Calculated properties

1. rhodium cluster containing 3 atoms, supported on aluminum(111), minimum-energy geometry found, adsorbate–surface reaction allowed: r2SCAN+rVV10 (remark: it reacts with the surface, and a lower structure may well be missing) metal–support adhesion energy of the whole cluster, with the free cluster held in its adsorbed shape (positive if bound) 19.94 eV
2. a-InGaZnO4 cooled at a rate of 3 × 10¹² K/s, O atom (bonded to 2 Ga and 1 Zn; 2.33 Å from the defect) at an O vacancy with one H 4.4 Å away (charge +1; as H on metal; the missing O was bonded to 2 Ga and 1 Zn; the metals nearest to the vacant site are Ga at 1.8 Å, Ga at 2.0 Å, Zn at 2.7 Å, Zn at 2.9 Å and Zn at 3.2 Å): LAK on r2SCAN geometries (remark: such values missed their lab check; a learned potential made the glass; the sign means little, as η is near 1) ¹⁷O quadrupolar coupling constant C_Q -5.12 MHz
3. Ru2Al3 (space group I4/mmm), Os on Ru's site: r2SCAN (remark: not checked against measurements) solution energy of Os relative to bulk Os and bulk Ru 0.52 eV
4. lone hafnium atom on a free-standing one-layer 1H-MoSe2 membrane with a small pore of two neighbouring missing Se columns, as adsorbed, periodic sheet model with 77 atoms: r2SCAN+rVV10 E_HOMO vs. vacuum level on the side with the atom -5.06 eV, LUMO energy referenced to vacuum at the atom-bearing face -4.62 eV
5. clean rutile GeO2 (110) surface, ordered monolayer of the carboxylic acid C7H6O2 (R-COOH → RCOO* + H*, R = phenyl, H* on a surface anion), surface density 2.8 molecules per nm², 1 in each cell: rev-vdW-DF2 (remark: this kind of calculation missed its lab check; sensitive to the slab's thickness; such changes were mostly too negative) coating-induced vacuum level shift without band bending -3.04 eV
6. vapor-phase conversion of Nb(CH3O)5 and OH into Nb(CH3O)4(HCHO) and H2O by an abstraction mechanism: transition-state theory with Eckart tunneling on PW6B95-D3(BJ)//ωB97X-D3(BJ) (remark: not checked against measurements; in ωB97M-V at 300 °C it's limited by collisions, so only an upper bound; overstated, as the saddle lies below the reactants) log10(k∞/cm³ molecule⁻¹ s⁻¹) at 100 °C -9.3, log10(k∞/cm³ molecule⁻¹ s⁻¹) at 200 °C -9.2, log10(k∞/cm³ molecule⁻¹ s⁻¹) at 300 °C -9.2, log10(k∞/cm³ molecule⁻¹ s⁻¹) at 400 °C -9.2
7. otherwise H-covered cubic SiC(001)-2×1 (3C polytype), reaction H(g) + NH2* → NH* + H2(g) (abstraction by a radical) at a surface Si atom, with an H-terminated Si neighbour, 1.52 nm² supercell: RPBE//r2SCAN+rVV10 (remark: not checked against measurements; an electron probably moves on adsorption; the surface has already gained unpaired spins) E_ads before reaction (negative = bound) -0.64 eV
8. GaAl3P4 (space group P-43m), N on P's site, an ordered alloy, in the growth that favours it most, with chemical potentials relative to the elements of -2.81 eV for N and -1.05 eV for P: r2SCAN with HSE06 band edges (remark: not checked against measurements) E_form at the VBM (q = 0) 2.01 eV, E_form at the VBM (q = -2) 7.36 eV, midgap formation energy 2.01 eV
9. gaseous SnMe2(NH2), name: amidodimethyltin: binary-encounter-Bethe (BEB) theory on G0W0 levels//ωB97X-D3(BJ) (remark: this method missed its lab check) peak total electron-impact ionisation cross-section 14.1 Å²
10. monoclinic ZrO2 (space group P21/c), Cl on O's site next to Si on Zr's site, charge 0, spin 1/2, on the O site with 3 Zr at a mean 2.09 Å, about C1 symmetry, nucleus: Zr with 6 O at 2.11 to 2.30 Å and 1 Cl at 2.54 Å, with the most spin: HSE06 (remark: this charge is never the stable one) N↑ − N↓ in the atom's Voronoi cell 0.353 electrons, integrated s spin density inside the atomic PAW sphere 0.026 electrons, atomic d spin population ρd (PAW sphere) 0.259 electrons, Nf↑ − Nf↓ in the atom's PAW sphere 0.001 electrons
11. interstitial carbon near the interface of nitridated SiO2 on 4H-polytype SiC(11-20), 7.3 Å from interface 2 inside 4H-SiC, 1 C + 2 Si bonds in charge state +2, 1 C + 3 Si in charge state -2: HSE06 (remark: one site in one model) net spin magnetic moment in charge state +1 1 μ_B, shortest bond distance from the C atom, to a neighboring C, charge state +1 1.303 angstrom, IAO partial charge on C (charge state +1) -0.52 e, Hirshfeld spin on the main spin-bearing atom, C, q = +1 0.38 μ_B
12. clean (001) surface of anatase TiO2, etch step *TiCl2 + HCl(g) → *TiCl2-Cl + H (on 1 O) (HCl splitting its H-Cl bond; once the site has reacted with 2 HCl), 1.28 nm² slab cell: RPBE//r2SCAN+rVV10 (remark: not checked against measurements; the reference surface relaxed to a lower form; the surface is metastable, as it has a lower form) E_ads before reaction (negative = bound) 0.14 eV, reaction energy referenced to the separated reactants -0.14 eV